Computed values

orthorhombic SrMg₅Ge₂ (Immm, No. 71) by DFT-LDA => ΔE_f -0.32 eV per atom
moganite (SiO2) (C2/c) by r2SCAN meta-GGA => ΔE_f -3.02 eV per atom; vs measured: SiO2 (alpha, P3121): formation enthalpy -910.94 kJ/mol, or -3.1471 eV/atom (298 K)